gas-phase reaction Pt(CO)3(NH3) → Pt(CO)2(NH3) + CO | a collision-limit estimate on CCSD(T)//PBE0-D3(BJ) (remark: not checked against measurements; at the collision or kT/h limit) | log10 of an upper bound on the high-pressure rate constant in s⁻¹ at 300 °C 13.1 | log10 of an upper bound on the high-pressure rate constant in s⁻¹ at 400 °C 13.1
the gas-phase dissociative electron attachment e⁻ + GaMe3(NH3) → GaMe2(NH3) + CH3⁻ | CCSD(T)//ωB97X-D3(BJ) (remark: not checked against measurements) | reaction threshold energy from thermochemistry at 0 K 3.32 eV
gas-phase dissociative electron attachment e⁻ + NsBu2 → CH3CH2CH(CH3)NC(CH3)CH2CH3 + H⁻, parent molecule: di-sec-butylaminyl radical | PBE0-D3(BJ)//ωB97X-D3(BJ) (remark: not checked against measurements) | reaction threshold energy from thermochemistry at 0 K 0.69 eV
dissociation of NbO⁺ into Nb and O⁺ in the gas phase | ωB97M-V//ωB97X-D3(BJ) (remark: not checked against measurements) | dissociation energy D_0 14.19 eV